Crystal  Space group  Theory  Mean electron mass [m_e]
HgZn4SeTe4  Cm  PBEsol  0.06
Ca1 Mg1 Mo2 O8  P422  PBEsol  1.84